Calculations on an m-HfO2 (-111) slab in vacuum (P21/c, 3 cation layers) (bare slab, in-plane cell relaxed, areas from the unrelaxed cell) with one-shot HSE06 on r²SCAN+rVV10 orbitals and geometries (remark: not checked against measurements; the k-mesh can miss a band edge) yield an electron affinity (from the bulk band edge, mean of both faces) of 2.25 eV.

Calculations on a slab model of the tetragonal Hf0.5Zr0.5O2 (001) surface (P42/nmc, free-standing, 8 cation layers) (indices based on a 3.6 × 3.6 × 5.2 Å unit cell, layered Hf/Zr ordering, bare surfaces) with HSE06 on r²SCAN+rVV10 geometries (remark: not checked against measurements; the k-mesh can miss a band edge) yield an electron affinity (from the bulk band edge, mean of both faces) of 3.04 eV.

With one-shot HSE06 on r²SCAN+rVV10 orbitals and geometries, we obtain for an m-ZrO2 (110) slab in vacuum (P21/c, 8 cation layers) (substitutional NH on O sites, 3 per side per 39 Å² cell) (remark: not checked against measurements; sensitive to the arrangement of H; the k-mesh can miss a band edge) an electron affinity (from the bulk band edge, mean of both faces) of 0.84 eV.

With r²SCAN+rVV10, we obtain for a self-supporting (112)-cut sheet of tetragonal anatase (I41/amd) TiO2 made up of 6 layers of cations (2 Cl in place of one O, substitution density 1 per 29 Å² on each surface) (remark: not checked against measurements; the k-mesh can miss a band edge) an electron affinity (from the bulk band edge, mean of both faces) of 6.28 eV.